Simulation summary

* K2NaCoH6 [Fm-3m, #225]: HSE06 theoretical minimum vertical gap between the valence and conduction bands 4.04 eV, theoretical Eg (with SOC) 3.99 eV
* BaLaPd2Ga2 [P-3m1, #164]: r2SCAN dip position in the reflection spectrum 460 nm, R_min at the reflectivity dip 33 %
* Rb2HgZr3O8 [R3m]: r2SCAN O 2p orbital occupancy per atom 5.0, occupied O 2p band center relative to the valence band maximum -1.81 eV
* Zr3RhPdAuZn3 [P-6]: r2SCAN mean net atomic charge of Zr from Bader analysis 1.63 e, mean net atomic charge of Rh from Bader analysis -1.76 e, mean net atomic charge of Pd from Bader analysis -1.49 e, mean net atomic charge of Au from Bader analysis -1.29 e, mean net atomic charge of Zn from Bader analysis -0.12 e
* C29H20CoN2O3P [C2, #5]: r2SCAN+rVV10 theoretical band gap Eg 3.6 eV
* Ni5Pt [P4/mmm]: HSE06 theoretical band gap Eg 0.0 eV
* Ca3ZnO [Pm-3m]: r2SCAN elastic stiffness constant C11 75.7 GPa, elastic stiffness constant C12 39.4 GPa, elastic stiffness constant C44 44.1 GPa
* ordered TiI0.5Cl2.5 [Amm2, #38]: r2SCAN+U+rVV10 shifted to the HSE06 gap theoretical offset of the absorption onset above the band gap 0.14 eV, lowest photon energy with direct absorption coefficient α_dir ≥ 10 μm⁻¹ 3.33 eV, optical absorption coefficient for vertical transitions at a wavelength of 589 nm 0.00 per μm, ideal solar cell efficiency for a 0.5 μm thick absorber with direct absorption only 8.7 %
* BaNi(CO3)2 [R-3, #148]: r2SCAN+U barium electric field gradient (Vzz) -4.63 ×10²¹ V/m², EFG asymmetry parameter η at the Ba site 0.00, absolute value of the nuclear quadrupole coupling constant of barium 26.4 MHz, highest nuclear quadrupole resonance frequency of barium 13.2 MHz, nickel electric field gradient (Vzz) 0.43 ×10²¹ V/m², EFG asymmetry parameter η at the Ni site 0.12
* La2RuZn [Amm2, #38]: r2SCAN real dielectric function ε1(633 nm) -2.4, ε2 at 633 nm 22
* Mn2NiSn3 [Cmmm, #65]: r2SCAN manganese electric field gradient (Vzz) -4.46 ×10²¹ V/m², EFG asymmetry parameter η at the Mn site 0.90, absolute value of the nuclear quadrupole coupling constant of manganese 35.6 MHz, highest nuclear quadrupole resonance frequency of manganese 9.57 MHz, nickel electric field gradient (Vzz) 3.24 ×10²¹ V/m², EFG asymmetry parameter η at the Ni site 0.50
* LaAg3F6 [P21/c]: HSE06 theoretical band gap Eg 3.2 eV
* BaTm2S4 [Pnma, #62]: r2SCAN+rVV10 effective hole mass parallel to a 0.46 m₀, m*h,∥c 1.7 m₀, hole effective mass along b 2.3 m₀
* ScTiGa6 [P4/mmm]: r2SCAN real dielectric function ε1(633 nm) 3.1, ε2 at 633 nm 31
* IrGeAs [P2_1/c, #14]: HSE06 theoretical minimum vertical gap between the valence and conduction bands 0.65 eV, theoretical Eg (with SOC) 0.32 eV, theoretical direct gap Eg,dir with spin-orbit coupling included 0.72 eV
* C20H28CuN10O8 [P-1]: r2SCAN+rVV10 mean net atomic charge of Cu from Bader analysis 1.18 e, mean net atomic charge of C from Bader analysis 0.54 e, mean net atomic charge of O from Bader analysis -0.73 e, mean net atomic charge of N from Bader analysis -0.88 e, mean net atomic charge of H from Bader analysis 0.10 e
* C14H18BrF2NO3 [P2_1, #4]: r2SCAN+rVV10 formation energy relative to the convex hull 236 meV per atom, cohesive energy 4.61 eV/atom, calculated density 1.61 g/cc
* Ta8O13(SO4)8 [R-3, #148]: r2SCAN mean net atomic charge of Ta from Bader analysis 3.12 e, mean net atomic charge of S from Bader analysis 4.11 e, mean net atomic charge of O from Bader analysis -1.29 e
* Cs4CaGe3Br12 [Im-3m, #229]: r2SCAN+rVV10 shortest Ge–Br distance 2.73 Å, shortest Ca–Br distance 2.81 Å, shortest Cs–Br distance 3.92 Å
* CaIrInSn [Amm2, #38]: r2SCAN elastic stiffness constant C44 32.7 GPa, elastic stiffness constant C55 41.5 GPa, elastic stiffness constant C66 70.0 GPa
* CaCo4P2 [P4_2/mnm, #136]: r2SCAN interband contribution to ε2 at 0.5 eV 53, interband contribution to ε2 at 0.75 eV 40, interband contribution to ε2 at 1 eV 42, interband contribution to ε2 at 1.25 eV 36, interband contribution to ε2 at 1.5 eV 32, interband contribution to ε2 at 2 eV 19
* ScTaRu [I4/mmm, #139]: r2SCAN interband contribution to ε2 at 3 eV 21, interband contribution to ε2 at 5 eV 12
* Cd2Si2As3P [C2, #5]: r2SCAN Cd 4d orbital occupancy per atom 10, occupied Cd 4d band center relative to the valence band maximum -8.48 eV, Si 3p orbital occupancy per atom 2.4, As 4s orbital occupancy per atom 1.6, occupied As 4s band center relative to the valence band maximum -10.83 eV, As 4p orbital occupancy per atom 4.0
* GeSeBr [C2/m, #12]: r2SCAN+rVV10 electron effective mass along b 0.19 m₀, conduction-band effective mass at 4° from the a axis 1.0 m₀, conduction-band effective mass at 4° from the normal to the (001) plane 4.8 m₀